lithium aluminum disulfide [F-43m, No. 216], phosphorus substituting for sulfur (P_S) / r²SCAN, against HSE06's band edges / defect's donor level, below the conduction-band bottom 1.20 eV / dopant's acceptor level above the valence-band top 0.72 eV / defect's deepest level, from the nearer band edge 0.49 eV
AcAlSi [P-6m2], (0001) surface / r²SCAN / surface energy 1.2 J/m2
CaSe2Sn [R-3m, No. 166] / HSE06 / calculated least direct gap 1.45 eV
LaIrAl [P4/nmm] / r²SCAN / magnetic moment 0.0 μB/atom
(HF)2(HBr)2 / counterpoise-corrected MP2/CBS with CCSD(T) correction for pairs / share of the interaction beyond pairs 36.1 % / hold on the loosest molecule 29.2 kJ/mol
LaYSe3 [Pnma] / HSE06 / calculated least direct gap 2.35 eV
CoFSe35Sn17 [Cm, No. 8] / r²SCAN+rVV10 / magnetic moment 0.0 μB/atom
Pt3Sb [I4/mmm] / r²SCAN / density 17.46 g/cm³ / energy above competing phases 79 meV/atom / cohesive energy 5.08 eV/atom / states at Fermi level 0.13 per eV per atom
trigonal barium disilicide(11-20) [P-3m1, No. 164] / PBE / work function 3.0 eV
Nb2Ni3Pt10 [C2/m] / PBE / magnetic moment 0.0 μB/atom
B2CCo2Th [I4/mmm, No. 139] / r²SCAN / volume 11 Å³/atom
BaCaH6Li2 [P4/mmm, No. 123] / PBEsol / density 3.06 g/cm³
zirconium silicon sulfide [P4/nmm, No. 129] / r²SCAN / formation energy -1.4 eV/atom
Al5GeKSr(001) [P4/nmm, No. 129] / r²SCAN+rVV10 / work function 1.6 eV
ScZr2Si4Te2 [I4/mmm] / r²SCAN / formation energy -0.7 eV/atom
CaBe2Ge2-type Ir2Si2Y, hydrogen interstitial (H_i) / r²SCAN / binding energy of one added H atom -0.39 eV / volume that one added H atom takes up 2.2 Å³ / change of the cell's net moment with one H atom added 0.00 μB
C2IPSc4 [P-6m2, No. 187] / r²SCAN+rVV10 / calculated band gap 0.0 eV
Si:Se (thickness 1.9 µm, background doping 2e14 cm⁻³) / VASP (PBE, one k-point) / first level above the valence edge 0.368 eV / last level's depth under the conduction edge 0.452 eV / log10 of the dark current -16.6 A/cm²
CuI, doped with 10^15 cm⁻³ Zn, grown at 280 °C with anion share 1 and 10^−3 bar of hydrogen, annealed at 200 °C / VASP (PBEsol with hybrid band edges) (remark: hydrogen from H2 or its compound with the anion, whichever gives it the lower chemical potential) / log10 of the holes per cm³ 19.28 / log10 of the compensating charge per cm³ 17.17
B2CCo2Lu [I4/mmm, No. 139], NSP calculation / r²SCAN / density 8.81 g/cm³ / cohesive energy 6.04 eV/atom / states at Fermi level 0.722 per eV per atom
SiC: 4H-SiC with 2 Al and 3 C added, and 2 Si removed, in charge state −1, structure 78f1b0 / r²SCAN / energy from the start -0.60 eV
Al2NpPd5 [I4/mmm, No. 139] / r²SCAN / largest atomic moment 3.63 μB / magnetisation 0.00 T / size of the spin polarisation at Fermi level 0.0 % / lead of parallel spins over the best other order -5 meV per magnetic atom
O4PuY [P4/mmm, No. 123] / r²SCAN (remark: the magnetic order is undecided) / largest atomic moment 2.92 μB / magnetisation 0.47 T / lead of parallel spins over the best other order 0.0 meV per magnetic atom
Ni2Si2Zn [P-3m1, No. 164] / r²SCAN / magnetic moment 0.0 μB/atom